DFT results

[LDA] orthorhombic Ag2SbS3 [Imm2]: computed band gap = 0.00 eV
[GGA-PBEsol] tetragonal V8Pt [I4/mmm]: computed band gap = 0.00 eV
[HSE] Ag4Pt2GaSi [P-6m2], on the lattice of Mg4Pt2GaSi: computed band gap = 0.00 eV
[optB88-vdW] In2Ga3P4Sb [R3m], +1.6% biaxial strain in the (0001) plane, other dimensions held: computed band gap = 0.00 eV
[GGA-PBEsol] tetragonal Fe3GaAl2 [P4/mmm], biaxially strained by -3.6% in the (001) plane, cell otherwise fixed: computed band gap = 0.00 eV
[HSE] monoclinic ordered In2S0.5Se0.5 [C2/m], +1% equibiaxial strain in (001): computed band gap = 0.00 eV
[r²SCAN+D3(BJ)-ATM] tetragonal ordered Mg0.75Cd0.25S [P-4m2]: computed band gap = 3.22 eV
[HSE] IrRhZnGa [F-43m], +3% biaxial strain in the (110) plane: computed band gap = 0.00 eV
[HSE12s] tetragonal MgPtPd2 [P4/mmm]: computed band gap = 0.00 eV
[HSE06+D3(BJ)] ZnAl2SnO6 [P-3m1], +1.6% biaxial strain in the (0001) plane: computed band gap = 0.40 eV
[HSE] orthorhombic ordered AlAs0.5Sb0.5 [Pmn2_1], 1.5 GPa: computed band gap = 1.39 eV
[HSE] rhombohedral Ba2LuSbO6 [R-3m], using the Ba2LuBiO6 cell parameters: computed band gap = 4.73 eV
[HSE] trigonal CaBeZn2S4 [P3m1]: computed band gap = 3.40 eV
[M06-2X] triclinic Sc3CuO6 [P-1]: computed band gap = 5.50 eV
[DD-r²SCANH] tetragonal ordered Mg0.5Zn0.5S [I-42d], 2 GPa: computed band gap = 4.93 eV
[HSE] NbCu2 [Immm], on the lattice of NbPd2: computed band gap = 0.00 eV
[HSE] trigonal TaW3CN3 [P3m1]: computed band gap = 0.00 eV
[HSE] monoclinic NaGaBr3 [C2/m]: computed band gap = 4.28 eV
[HSE] trigonal CPb3 [P3m1]: computed band gap = 0.00 eV
[HSE] hexagonal Rb2NaP [P6_3/mmc], -1.5% equibiaxial strain in (0001): computed band gap = 0.83 eV
[HSE] trigonal Mg2PbS3 [P-3m1]: computed band gap = 1.82 eV
[GW (G0W0@HSE06)] monoclinic KLa2NbO6 [C2/m], +1.5% equibiaxial strain in (010): computed band gap = 5.82 eV
[DD-RSH-CAM] KCaP [P4/nmm]: computed band gap = 2.66 eV
[RS-DDH] rhombohedral Li2TlAsBr6 [R-3]: computed band gap = 3.73 eV
[rVV10] chalcopyrite zinc germanium diarsenide, +2.4% equibiaxial strain in (001): computed band gap = 0.00 eV [measured: unstrained ZnGeAs2 (I-42d): band gap 1.15 eV]
[HSE] rhombohedral ZnGaAsS [R3m], +0.75% equibiaxial strain in (0001): computed band gap = 1.93 eV
[HISS] tetragonal BaRh2As2 [I4/mmm], using the BaRh2P2 cell parameters: computed band gap = 0.00 eV
[TM] PtAg2 [Cmcm]: computed band gap = 0.00 eV
[HSE] orthorhombic Na2AgCl3 [Immm], -2% equibiaxial strain in (001): computed band gap = 3.92 eV
[HSE] TaTi5C4Si2 [P3m1]: computed band gap = 0.00 eV
[r²SCANh] MgTiO3 [C2/m]: computed band gap = 4.93 eV [measured: MgTiO3 (R-3): band gap 3.7 eV (298 K)]
[evGW0@PBEsol] BaVSbO6 [P312]: computed band gap = 3.93 eV